Computed values

Fe substituting for Si in low quartz (SiO₂) (1-in-9 replacement) was studied in revTPSS, where its net spin magnetisation per cell equals 4 μ_B and its maximum spin magnetic moment on a single atom equals 3.118 μ_B.